Simulation summary

CdCuAg (Imma, orthorhombic) | DFT (PBEsol) | cell volume per atom 16.4 Å³/atom
C$_3$Si$_3$N$_8$ (Pm, monoclinic), neutral N monovacancy (site 4 of 8), 42-atom cell | DFT (PBEsol) (remark: doubtful: the moment doesn't fit the electron count, so bands are partly filled on this k-mesh) | net μ$_{spin}$ per cell 0.812 μB | largest on-site spin moment 0.191 μB
Ti$_2$ZrHf$_2$N$_5$ (Imm2, orthorhombic) | r2SCAN+rVV10 | density of states within about 0.4 eV of the Fermi energy 0.363 states/eV per atom
HfTiS4 (Pc), (010) surface, 6.0 Å film | DFT (PBEsol) (remark: doubtful: it includes the strain energy of another functional's geometry) | surface formation energy 0.51 J/m²
GaMnNi$_2$, (100)-oriented film, about 8 Å thick ({110} on the underlying tetragonal axes), with W for the outermost Mn | r2SCAN meta-GGA | density of states within about 0.2 eV of the Fermi energy 0.784 states/eV per atom | DOS spin polarization near E$_F$ 10.50 % | largest on-site spin moment 3.564 μB
W2Mo2Se3STe4, sheet | DFT (PBE) (remark: doubtful) | electron affinity (EA) 4.20 eV
YScTa2O8 (P2) | DFT (PBEsol) | lattice parameter along the a axis 4.961 angstrom | cell parameter along the b axis 5.651 angstrom | c lattice constant 5.178 angstrom | density 7.149 g cm⁻³ | ⟨d$_{NN}$⟩ 1.965 angstrom | interaxial angle β in the conventional cell 93.41 deg
HgCd$_2$SeTe$_2$ (P3m1, trigonal) | PET-OMAD-S (machine-learned potential) | Hill-averaged shear modulus G$_H$ 13.91 GPa | modulus of elasticity (Hill average) 37.69 GPa | second-order elastic constant C$_{11}$ 66.76 GPa | second-order elastic constant C$_{12}$ 34.27 GPa | second-order elastic constant C$_{13}$ 29.01 GPa | second-order elastic constant C$_{33}$ 71.43 GPa
Re$_2$TaTi (Fm$\bar{3}$m, cubic), (110) face, 8.9 Å film | DFT-LDA | density of states within about 0.2 eV of the Fermi energy 0.872 states/eV per atom
Zn$_3$HgS$_4$ (P3m1, trigonal), neutral Hg antisite on the Zn site (site 1 of 6), 48-atom cell | DFT (PBEsol) | mean outward relaxation of the nearest neighbours around the defect 0.177 angstrom | largest displacement of a host atom 0.231 angstrom
SiO$_2$ (silicon dioxide) (P1, triclinic), neutral O monovacancy (site 2 of 8), 24-atom cell, Si-rich | revPBE (remark: doubtful: it includes the strain energy of another functional's geometry) | formation energy 1.26 eV
NbSiC2 (P3m1) | SCAN | density of states within about 0.4 eV of the Fermi energy 0.242 states/eV per atom